Simulation summary

We ran transition-state theory on optB88-vdW//r2SCAN+rVV10 (no better than guessing on published processes) on the initial uptake of tricarbonyl(1,3-cyclohexadiene)ruthenium after the inhibitor aniline (100 Pa; a layer with a one-molecule gap in each cell wherever it stays) on bare Ru(0001) versus methylated amorphous SiO$_{2}$ (a model of SiOCH), with 2.8 Si-CH$_{3}$ and 1.4 OH per nm² (10 Pa precursor partial pressure) (remark: r2SCAN+rVV10 missed its lab check on sticking probabilities; first steps on ideal surfaces, not a film's selectivity; one patch of a glass that a learned potential made; the limits are for a further step that takes 1 s or no time; the slab may have a lower form; this approach missed its lab check on selectivity; uptake on Ru(0001) may be too high; uptake on SiOCH is rough) and found that its lower bound on the base-10 logarithm of the uptake rate on Ru(0001) relative to SiOCH at 150 °C is 11.7, its lower bound on the base-10 logarithm of the uptake rate on Ru(0001) relative to SiOCH at 250 °C is 10.7, its lower bound on the base-10 logarithm of the uptake rate on Ru(0001) relative to SiOCH at 350 °C is 10.0, its upper limit of log10 of the uptake rate on Ru(0001) over that on SiOCH at 150 °C is 13.3, its upper limit of log10 of the uptake rate on Ru(0001) over that on SiOCH at 250 °C is 12.6 and its upper limit of log10 of the uptake rate on Ru(0001) over that on SiOCH at 350 °C is 11.4.